ordered ZnS₀.₅Te₀.₅ (P3m1, #156) was studied in DFT-PBEsol, where its lowest zone-centre optic mode frequency (negative when imaginary) equals 28.68 cm-1. Rb₅AuI₄ (I4/mmm, #139) was studied in DFT-PBEsol, where its lowest zone-centre optic mode frequency (negative when imaginary) equals 12.99 cm-1, its direction-averaged optical dielectric constant equals 3.023, its orientationally averaged refractive index in the long-wavelength limit equals 1.739 and its Δn (n_e − n_o) equals -0.005. Within DFT-HSE06, SrPdH₆ (R3̄m, #166) is found to have a lowest zone-centre optic mode frequency (negative when imaginary) of 86.06 cm-1. Within r²SCAN+D3(BJ), SiBr₄ (I4̄2m, #121) (at 1 GPa) is found to have a lowest zone-centre optic mode frequency (negative when imaginary) of 53.47 cm-1. Within DFT-PBEsol, Zr₄CdGa (I422, #97) (+1% uniaxial strain along [110]) is found to have a lowest zone-centre optic mode frequency (negative when imaginary) of 87.01 cm-1. Within DFT-PBEsol, Mo₂RhAl (Pmmm, #47) is found to have a lowest zone-centre optic mode frequency (negative when imaginary) of 99.70 cm-1. Within DFT-PBEsol, RbLiTeI6 (P312) is found to have a lowest zone-centre optic mode frequency (negative when imaginary) of 18.93 cm-1, a direction-averaged optical dielectric constant of 4.821, an orientationally averaged refractive index in the long-wavelength limit of 2.196 and a Δn (n_e − n_o) of -0.403. α-SnS (Pnma) (-1.5% biaxial strain in the (001) plane) was studied in DFT (LDA), where its lowest zone-centre optic mode frequency (negative when imaginary) equals 46.90 cm-1. Fr2Tl2I3Br (Pm) (-1% uniaxial strain along [001]) was studied in DFT-HSE06, where its lowest zone-centre optic mode frequency (negative when imaginary) equals 11.62 cm-1. Within DFT-r2SCAN, Sn₃Pb₃S₂Se₄ (C2, #5) (+0.5% biaxial strain in the (010) plane) is found to have a lowest zone-centre optic mode frequency (negative when imaginary) of -45.72 cm-1. AlB2-type TiB₂ (-1.2% biaxial strain in the (10-10) plane) was studied in HSEsol, where its lowest zone-centre optic mode frequency (negative when imaginary) equals 559.6 cm-1. Within DFT-r2SCAN, Cr₂Tl (I4/mmm, #139) is found to have a lowest zone-centre optic mode frequency (negative when imaginary) of 124.9 cm-1.